Computed values

With PBEsol on HSE06 geometries, we obtain for Al on Zr's site next to a vacancy of O in monoclinic ZrO2 (P21/c) (charge 0, spin 1/2, on the O site with 3 Zr at a mean 2.09 Å, about C1 symmetry, nucleus: O with 1 Al at 1.92 Å and 2 Zr at 2.04 to 2.07 Å, 3.7 Å from the atom with the most spin) a ¹⁷O A$_{iso}$ of -12.4 MHz, a ¹⁷O anisotropic HFCC A$_{aniso}$ (A∥ = A$_{iso}$ + 2A_aniso) of -2.03 MHz and an integrated spin magnetization in the atom's Voronoi volume of 0.035 electrons.

With r²SCAN molecular dynamics, we obtain for one impact of a neutral 25 eV H atom on clean (0001)-oriented ruthenium surface (perpendicular impact on a slab at 0 K, lateral offsets of 0.77 Å from an uppermost Ru and 1.30 Å from Ru lying 2.0 Å below the top, depth positive below the highest host atom) (remark: one trajectory, not a mean; leaves out the loss to the electrons, which may be larger) a lattice kinetic energy of the slab at time 5.7 fs of 0.20 eV, a lattice kinetic energy of the slab at time 6.6 fs of 0.21 eV, a lattice kinetic energy of the slab at time 7.7 fs of 0.40 eV, a lattice kinetic energy of the slab at time 7.8 fs of 0.52 eV, a lattice kinetic energy of the slab at time 9.8 fs of 0.95 eV and a lattice kinetic energy of the slab at time 11.7 fs of 1.01 eV.

Calculations on the aqueous cleavage of the Si-N bond of Si(NHSiH3)2(NH2)-NH2 (a cluster model of silicon nitride) by two HF (3 further explicit waters, etchant at 1 mol/L, its parts already together, associative path) with LC-ωPBE-D3(BJ)/SMD//B3LYP-D4 (remark: this method missed its lab check; the change with temperature is unreliable; ωB97M-V's Si-N barriers are far below those from measured etch rates) yield a base-10 logarithm of the per-bond Eyring rate in s⁻¹ at 80 °C and a pre-associated etchant concentration of 1 mol L⁻¹ of 7.3.

With LAK ΔSCF on r²SCAN geometries, we obtain for an O atom (of a hydroxyl; neighbours In at 2.11 Å (which has 5 O), Ga at 2.15 Å (5 O), In at 2.33 Å (6 O); H at 0.982 Å; 0.98 Å from the defect) at interstitial H (charge -1; as a hydroxyl; nearest metals Ga at 2.4 Å, Ga at 2.5 Å, In at 2.6 Å, In at 2.9 Å and Ga at 3.3 Å) in amorphous In-Ga-Zn oxide (In:Ga:Zn = 3:2:1) (remark: a learned potential made the glass; metals trap two of the electrons, and in HSE06 such forms are almost never as stable as charge +1; without the cell's charged background, about 0.2 eV higher per unit of positive charge) a ΔE$_{B}$(O 1s) with respect to the pristine-film O average of 1.60 eV.

With HSE06 on r²SCAN+rVV10 geometries, we obtain for GaN with 33.3% cation-site Gd doping in the layered-hexagonal (h-BN-type) phase, layers held planar (lattice-matched in plane to wurtzite (0001), biaxially strained by +3%, one SQS supercell (Ga$_{32}$Gd$_{16}$N$_{48}$)) (remark: this method missed its lab check; 4f levels left out) a calculated band gap (counting any defect levels) of 2.25 eV.

With r²SCAN molecular dynamics, we obtain for one impact of a neutral 50 eV Ar atom on bare Ge(100)-p(2×2) surface with asymmetric dimers (incident along the surface normal, on a trajectory passing 0.78 Å from the Ge atom 3.0 Å below the top and 1.28 Å from the Ge atom 4.4 Å below the top, substrate at 0 K, depth measured down from the topmost host atom, negative above it) (remark: one trajectory, not a mean) a lattice kinetic energy of the slab at time 0.8 fs of 0.00 eV, a lattice kinetic energy of the slab at time 5 fs of 0.00 eV, a lattice kinetic energy of the slab at time 9.2 fs of 0.00 eV, a lattice kinetic energy of the slab at time 13.4 fs of 0.00 eV, a lattice kinetic energy of the slab at time 17.6 fs of 0.01 eV and a lattice kinetic energy of the slab at time 22 fs of 0.10 eV.

With r²SCAN+rVV10 on rev-vdW-DF2 geometries, we obtain for an ordered monolayer of the amine C6H7N (R-NH2 → RNH2*, R = phenyl) on bare tetragonal SrTiO3(001), SrO-ended (remark: this kind of calculation missed its lab check; at one density or more, protons moved, so the layer isn't quite the equation's product) a grafting density giving the lowest per-molecule energy (of 2.2, 3.3 and 4.95) of 2.20 molecules/nm².

Calculations on the surface reaction ZrCpCl3* + Al(CH$_{3}$)$_{2}$Cl* → ZrCpCl2* + Al(CH$_{3}$)$_{2}$Cl$_{2}$* on the Al-terminated (110) surface of D0_23 ZrAl$_{3}$ with harmonic transition-state theory on r²SCAN+rVV10//rev-vdW-DF2 (remark: the same calculation in rev-vdW-DF2 missed its lab check on barriers; further bonds break past the saddle) yield a log10 of the forward rate constant in s⁻¹ at 200 °C, per site at unit coverages of 1.1, a log10 of the forward rate constant in s⁻¹ at 300 °C, per site at unit coverages of 3.0, a log10 of the forward rate constant in s⁻¹ at 400 °C, per site at unit coverages of 4.3 and a log10 of the site-normalized backward rate constant in s⁻¹ at unit coverages, 300 °C of 1.7.

With HSE06, we obtain for a complex of a vacant carbon site and a hydrogen interstitial (Va$_{\mathrm{C}}$–H$_{\mathrm{i}}$) in 4H-silicon carbide (C_k site, net magnetic moment 0 μB when the charge is +1 and 1 μB when it is 0) (remark: such values missed their lab check) a lattice relaxation energy in charge state +1, starting from the relaxed structure of charge state 0 of 0.44 eV, a Huang–Rhys factor in charge state +1, starting from the geometry of charge state 0 of 7.9, an effective vibrational quantum ħΩ at charge +1 along the generalized coordinate Q between charge states +1 and 0 of 49 meV, a lattice relaxation energy in charge state 0, starting from the relaxed structure of charge state +1 of 0.43 eV, a Huang–Rhys factor in charge state 0, starting from the geometry of charge state +1 of 7.6 and an effective vibrational quantum ħΩ at charge 0 along the generalized coordinate Q between charge states +1 and 0 of 49 meV.

With harmonic transition-state theory on optB88-vdW//rev-vdW-DF2, we obtain for SiCl$_{3}$OH(ads) → SiCl$_{3}$(ads) + OH(ads) on Mo$_{3}$Si(110) (Si termination, O precoverage 11.8 nm⁻²) (cell cross-section 1.35 nm^2) (remark: the same calculation in rev-vdW-DF2 missed its lab check on clean surfaces' barriers; the layer has a lower arrangement that the search missed; the surface itself rearranges; only an estimate, as no saddle converged) a decadic logarithm of the reactive sticking coefficient at 300 °C in the absence of blocking by the layer of -12.9.

Calculations on the reaction Co(EtCp)2* → Co(cyclo[C(CHCH3)CHCHCHCH])(EtCp)* + H* on Si-terminated CoSi2(111) precovered with 16.1 Si per nm² (cell cross-section 1.49 nm^2) with optB88-vdW//rev-vdW-DF2 (remark: the same calculation in rev-vdW-DF2 missed its lab check on clean surfaces' barriers) yield an activation energy from the adsorbed reactant of 1.24 eV and an E$_{TS}$ relative to the gas-phase reactant of -0.61 eV.

With harmonic transition-state theory on RPBE//rev-vdW-DF2, we obtain for BHF* → BF* + H* on Ir(100) (remark: the saddle is mainly another motion than the bond's breaking) a log10 of the forward rate coefficient in s⁻¹ at 200 °C of 12.2, a log10 of the forward rate coefficient in s⁻¹ at 300 °C of 12.2, a log10 of the forward rate coefficient in s⁻¹ at 400 °C of 12.2 and a log10 of the site-normalized backward rate constant in s⁻¹ at unit coverages, 300 °C of -2.0.

Calculations on Bi on Rh's site in Rh (Fm-3m) with optB86b-vdW on r²SCAN geometries (remark: not checked against measurements) yield a solution energy of Bi relative to bulk Bi of 0.93 eV.

With DD-r²SCAN, we obtain for a substitutional titanium impurity at the hafnium site (TiHf) in HfZrO$_{4}$ (HZO) (#7) (spin state with total moment 1 μB for defect charge +1 and 0 μB for defect charge 0) (remark: the same atoms are lower as another defect; such values missed their lab check) a vertical emission energy for radiative electron capture at charge state +1 of 4.01 eV.

With r2SCAN, we obtain for a Zn atom (bonded to 5 O; to 4 O without the defect; 2.49 Å from the defect) at interstitial H (charge -1; as a hydroxyl; nearest metals Zn at 2.3 Å, Zn at 2.5 Å, Zn at 2.5 Å, Zn at 2.6 Å and Ga at 2.9 Å) in amorphous 1:1:4 indium-gallium-zinc oxide (remark: not checked against measurements; a learned potential made the glass; it may ionize in a larger cell; metals trap two of the electrons, and in HSE06 such forms are almost never as stable as charge +1; includes a lasting rearrangement of the glass; without the cell's charged background, about 0.2 eV higher per unit of positive charge; with the core hole its sign may differ) an initial-state Zn 1s core-level binding energy shift relative to the Zn average in the defect-free film of -0.06 eV and a change in the atom's initial-state Zn 1s binding energy on introducing the defect of 0.05 eV.

Calculations on Ca on Ga's site in β-Ga2O3 (C2/m) (charge +1, spin 1, on the Ga site with 6 O at a mean 2.00 Å, about C1 symmetry, nucleus: Ga with 4 O at 1.81 to 1.91 Å, 1.91 Å from the atom with the most spin) with PBEsol on HSE06 geometries (remark: the isotropic part lacks core polarization) yield a gallium-69 contact hyperfine constant of -29.6 MHz and a ⁶⁹Ga anisotropic hyperfine parameter b (A∥ = a + 2b) of 0.79 MHz.

Calculations on a complex of a substitutional silicon impurity at the yttrium site and a substitutional zirconium impurity at the yttrium site (SiY–ZrY) in cubic yttrium oxide (charge -1, C1 symmetry, atom: the defect's Si, with 2 O as neighbours) with r2SCAN yield an O–Si–O bond angle of 109 degrees.

Calculations on N$_{2}$O* → NO* + N* on Mo(110) precovered with 1.7 C$_{6}$H$_{6}$/nm² (cell cross-section 1.75 nm^2) with RPBE//rev-vdW-DF2 (remark: not checked against measurements; an adsorbed state may be short-lived; it may split as it lands) yield a reaction energy with each species adsorbed separately of -2.10 eV.

With r²SCAN on HSE06 geometries, we obtain for a substitutional aluminum impurity at the germanium site (AlGe) in alpha-quartz germanium dioxide (#152) (charge 0, spin 1/2, about C1 symmetry, nucleus: Ge with 4 O at 1.73 to 1.75 Å, 3.71 Å from the atom with the most spin) (remark: HSE06, which gave the structure, may spread the hole too far; the isotropic part lacks core polarization) an a$_{iso}$(⁷³Ge) of 0.92 MHz and a uniaxial part (A∥ − A$_{iso}$)/2 of the Ge-73 hyperfine tensor of -0.05 MHz.

Calculations on one H2 molecule on free-standing pristine monolayer 1H-MoS2 (at the transition state for passing through) with r²SCAN+rVV10 (remark: the gas bonds to the opening on its way, and may stay there; the molecule splits and forms again on the way) yield a maximum displacement of the membrane atoms of 0.19 Å, a deformation energy E$_{def}$ of the sheet of 1.04 eV and a total m$_{spin}$ of 2 Bohr magnetons.

Calculations on a fluorine interstitial (F$_{\mathrm{i}}$) in BiSbTe$_{3}$ (#10) (atomically ordered alloy) with r²SCAN+rVV10 yield a d$_{NN}$(F–Sb) at q = +1 of 2.08 Å.

With optB88-vdW on rev-vdW-DF2 geometries, we obtain for an ordered monolayer of the carboxylic acid C7H5F9O2 (R-COOH → RCOO* + ½ H2, R = 1H,1H,2H,2H-perfluorohexyl) on clean RuAl(110) surface (Γ = 3.19 molecules nm⁻², 2/cell) (remark: not checked against measurements; r2SCAN+rVV10's magnetism here may be an artefact; noisy by about 0.05 eV) a Φ$_{bare}$ of 4.92 eV.

Calculations on an N atom (in C8H24N4Ta; bonded to 2 C and Ta) of the adsorbed product of the step O-H* + Ta(NMe2)5 → O-Ta(NMe2)4* + HNMe2 on hydroxylated bixbyite In2O3(111), with 3.4 bridging OH per nm² (coverage 0.56 per nm²) with HSE06 ΔSCF on r²SCAN+rVV10 geometries (remark: not checked against measurements; the product may have lower forms) yield a N 1s binding energy shift with respect to N bonded to 2 C and Ta in gaseous pentakis(dimethylamido)tantalum, average of 5 such atoms of 0.17 eV.

Calculations on a complex of a substitutional fluorine impurity at the oxygen site and a substitutional hafnium impurity at the aluminum site (FO–HfAl) in theta-alumina (charge -1, spin 1/2, on the O site with 3 Al at a mean 1.83 Å and the Al site with 6 O at a mean 1.93 Å, about C1 symmetry, nucleus: O with 3 Al at 1.79 to 2.03 Å and 1 Hf at 2.19 Å, 2.19 Å from the atom with the most spin) with r²SCAN on HSE06 geometries yield a ¹⁷O quadrupolar coupling constant C$_{Q}$ of 1.91 MHz and an integrated spin magnetization in the atom's Voronoi volume of 0.058 electrons.